rVV10 gives tetragonal ZnSeO4 (zinc selenate) in I41/a, #88 (using the ZnMoO4 cell parameters) a lowest ω_opt(Γ) (< 0 if imaginary) of -35.57 1/cm.